amorphous In-Ga oxide (In:Ga = 3:1), O atom (neighbours Ga at 1.84 Å (which has 3 O), Ga at 1.92 Å (4 O), In at 2.26 Å (6 O); 2.2 Å from the defect) at an O vacancy (charge +1; the missing O was bonded to 1 In and 2 Ga; nearest metals Ga at 1.7 Å, In at 2.1 Å, Ga at 2.1 Å, Ga at 3.2 Å and In at 3.2 Å) by HSE06 on r2SCAN geometries (remark: not checked against measurements; a learned potential made the glass; this form is never the stable one in HSE06) => A<sub>iso</sub>(¹⁷O) -48.6 MHz, smallest-magnitude principal value of the ¹⁷O hyperfine tensor -35.8 MHz, intermediate-magnitude principal value of the ¹⁷O hyperfine tensor -36.3 MHz, ¹⁷O hyperfine coupling A<sub>zz</sub> (largest-magnitude principal value) -73.6 MHz
hydrogenated amorphous silicon carbonitride (SiCN:H) with 39% H (modelled as Si36N22C28H54), reaction Si-CH3 + HF → Si-F + CH4 of one molecule with one Si-CH3 bond, at one 1.86 Å bond picked as typical, with the attacked Si bonded to 3 N and 1 C, and the leaving C to 3 H and 1 Si at angles of 109°, 112° and 113° to the bond by rev-vdW-DF2 on r2SCAN+rVV10 geometries (remark: not checked against measurements; the glass is a bond-switching model) => energy of the unreacted molecule adjacent to the bond vs. the isolated molecule and guest-free glass -0.42 eV
Al(CH<sub>3</sub>)Cl* → Al(CH<sub>3</sub>)* + Cl* on the Al-terminated θ-CuAl<sub>2</sub>(001) surface by rev-vdW-DF2 (remark: this method puts whole depositions too far uphill) => energy of reaction with all species adsorbed separately 0.26 eV
the gas-phase dissociation SbHCl⁻ → SbH⁻ + Cl by ωB97M-V//ωB97X-D3(BJ) (remark: not checked against measurements) => dissociation energy at 0 K 3.54 eV
amorphous SiO2 with 4.1 OH per nm², reaction O-H* + Ru(tmm)(CO)3 → O-Ru(CO)3(tmm·H)* (Ru(tmm)(CO)3 = tricarbonyl(trimethylenemethane)ruthenium) at a full inhibitor layer of (tert-butyl)(dimethylamino)dimethylsilane (bound by SiMe2(tBu)(NMe2) + H* → SiC6H15* + C2H7N; 2.1 per nm²), less one molecule per cell,, 1.45 nm² cell by ωB97M-V//r2SCAN+rVV10 (remark: not checked against measurements; one patch of a glass that a learned potential made; the slab has a lower form) => reaction energy before product desorption, relative to the separated reactants -0.61 eV
reduced-density amorphous InGaZnO<sub>4</sub> (ρ = 5.24 g cm⁻³), O atom (bonded to 3 In; 2.96 Å from the defect) at an O vacancy holding one H (charge -1; as H on metal; the missing O was bonded to 1 In and 2 Zn; nearest metals In at 1.7 Å, Zn at 1.8 Å, Zn at 1.9 Å, Zn at 2.5 Å and Zn at 3.2 Å) by LAK on r2SCAN geometries (remark: such values missed their lab check; a learned potential made the glass; metals trap two of the electrons, and in HSE06 such forms are almost never as stable as charge +1) => ¹⁷O quadrupole coupling C_Q (eQV_zz/h) 4.49 MHz
isolated neutral Ge–Ta atom pair, lowest electronic state identified by scalar-relativistic r2SCAN => HOMO energy at 0.8 Å -4.78 eV, HOMO energy at 0.9 Å -4.04 eV, HOMO energy at 1 Å -4.60 eV, HOMO energy at 1.1 Å -4.69 eV, HOMO energy at 1.2 Å -4.77 eV, HOMO energy at 1.3 Å -4.30 eV
wurtzite GaN alloyed with Be and Ti at 16.7% and 16.7% of the cation sites, respectively, 0 GPa, Ga<sub>32</sub>Be<sub>8</sub>Ti<sub>8</sub>N<sub>48</sub> quasirandom supercell, single configuration by DFT (PBEsol) (remark: the same calculation in r2SCAN+rVV10 missed its lab check) => ε∞ (E ⊥ c) 6.49, electronic contribution-only relative permittivity ε<sub>∞</sub>,33, 3 ∥ c 6.83
gas-phase ion-pair dissociation e⁻ + CHClI<sub>2</sub> → CHI<sub>2</sub>⁺ + Cl⁻ + e⁻ by CCSD(T)//ωB97X-D3(BJ) (remark: not checked against measurements) => thermodynamic energy threshold E<sub>thr</sub> at 0 K 7.28 eV
trinickel silicide (space group No. 221), migration of the F interstitial by RPBE + harmonic transition-state theory on rescaled r2SCAN geometries and vibrations (remark: not checked against measurements; most of the impurity would be trapped at vacancies, so a measured diffusivity would be lower) => base-10 logarithm of the diffusivity D (m²/s) at 100 °C -16.5, base-10 logarithm of the diffusivity D (m²/s) at 400 °C -11.8, base-10 logarithm of the diffusivity D (m²/s) at 800 °C -9.7, Arrhenius activation energy E<sub>a</sub> of diffusion at 400 °C 0.78 eV, common logarithm of the diffusion frequency factor D₀ in m²/s at 400 °C -6.0
Nb(cyclo[CCHCHCHCH])Cp adsorbed on Si-terminated NbSi2(10-12) by RPBE//rev-vdW-DF2 (remark: the same calculation in rev-vdW-DF2 missed its lab check) => E<sub>f</sub> [reference phases: Nb(s), CH<sub>4</sub>(g), H<sub>2</sub>(g)] 11.83 eV
O interstitial in amorphous In-Ga-Zn-O (In:Ga:Zn = 1:3:6), at a site where it rests at charge 0 as a peroxide ion, with O bonded to Ga at 1.92 Å, Zn at 2.13 Å, Zn at 2.19 Å, and O bonded to Zn at 2.08 Å, Ga at 2.08 Å by HISS (remark: a learned potential made the glass; not checked against measurements, and a related check on crystals missed; a single hole may be bound too weakly; one site in one model; includes a lasting rearrangement of the glass; a lower form of another sort isn't counted) => U_eff -0.96 eV
a 4-layer stack of InSe in AbbA BccB AbbA BccB stacking, sites lettered from the bottom, anions in capitals by r2SCAN+rVV10 (remark: not checked against measurements) => VB maximum position w.r.t. the vacuum above the slab (at 0.11 of the Γ→K segment) -5.721 eV, fraction of the VBM state localized on layer 1 from the bottom 15 %, fraction of the VBM state localized on layer 2 from the bottom 34 %, fraction of the VBM state localized on layer 3 from the bottom 36 %, fraction of the VBM state localized on layer 4 from the bottom 15 %, vacuum-aligned CBM at the Gamma point (top-side vacuum reference) -4.548 eV
first intermediate in the aqueous cleavage of the In-O bond of In(OH)2(H2O)-OSn(OH)3 (a cluster model of an oxide of In, Ga, Zn or Sn, such as IGZO or ITO) by H2O2 (keeping its O-O bond), 3 further explicit waters, etchant at 1 mol/L, a path on which the metal first binds the new group; at this point: with the bond whole and a new group other than water on the metal by B3LYP-D4/C-PCM => In(central)–O(leaving) bond length 2.183 Å
V_Ga decorated with H near the a-HfO<sub>2</sub>/a-InGa<sub>3</sub>Zn<sub>2</sub>O<sub>8</sub> interface, distance from interface 1 into the amorphous InGa<sub>3</sub>Zn<sub>2</sub>O<sub>8</sub>: 3.0 Å by r2SCAN meta-GGA (remark: one site in one model; a metastable level in HSE06; the glass itself may hold the carrier; the passivant doesn't stay bonded at the defect; includes a wider rearrangement of the stack; its depth differs with its charge; the same calculation in HSE06 missed its lab check) => ε(+1/0) − E<sub>VBM</sub>, a-InGa<sub>3</sub>Zn<sub>2</sub>O<sub>8</sub> 1.30 eV
nickel disilicide (space group No. 225), point defect W<sub>Ni</sub> by r2SCAN + defect scattering theory (remark: not checked against measurements; the real crystal may never be dilute in its defects) => dilute-limit defect resistivity per at.% 25.0 μΩ cm per at.%